Calculated properties

r²SCAN+rVV10 gives hexagonal SrP(10-10) on top of monoclinic La₂SiO₅(10-1) a work of separation of 1.14 J/m^2, a minimum atom–atom distance between film and substrate of 2.42 Å and an interface dipole potential of -0.41 eV. r²SCAN+rVV10 predicts that rhombohedral Y₂C(0001) on top of tetragonal CuGaTe₂(103) (remark: this method failed a lab check: work of separation) has a work of separation of 2.22 J/m^2.